Cs3SbS3 [R3m, rhombohedral]; hybrid DFT (HSE06); calculated smallest valence-to-conduction band gap at the same k-point 3.492 eV
ScAuO2 [R-3m]; SevenNet-0 (machine-learned potential); arithmetic mean of the Voigt and Reuss shear moduli 32.10 GPa; Hill-averaged Young's modulus 89.27 GPa; elastic stiffness coefficient c11 173.7 GPa; elastic stiffness coefficient c12 77.33 GPa; elastic stiffness coefficient c13 114.6 GPa; elastic stiffness coefficient c33 365.3 GPa